At the DFT (LDA) level, NbW3S8 (space group P-6m2) (remark: doubtful: it includes the strain energy of another functional's geometry) shows a formation energy of -1.08 eV/atom.
At the DFT (PBE) level, tetragonal ordered Li3OCl0.5Br0.5 (space group P4/mmm) shows a theoretical smallest direct gap of 4.611 eV.
At the DFT (PBE) level, tetragonal ordered ZnS0.5Se0.5 (space group P-4m2) shows a lowest optical phonon at the zone centre (negative if imaginary) of 79.28 cm⁻¹, a mean electronic relative permittivity of 6.604 and a long-wavelength refractive index (mean over directions) of 2.570.
At the DFT (r2SCAN) level, tetragonal Ba2TiNbO6 (space group P4/mmm) shows a formation energy of -3.33 eV/atom.